Simulation summary

formula	system	functional	remark	EB(W 4f7/2) (EF = 0, calibrated to one experimental line) [eV]	ΔEB(W 4f7/2) relative to the substrate line [eV]
bare (110)-oriented tungsten surface	surface W atom (bonded to 10 W, and to N of the adsorbate; 0.1 Å above the adsorbate-free surface's top heavy atom) beside intact adsorbed NH3, adsorption density 0.88 nm⁻²	RPBE ΔSCF on r2SCAN+rVV10 geometries	its lab check passed, but had no case like this	31.33	-0.06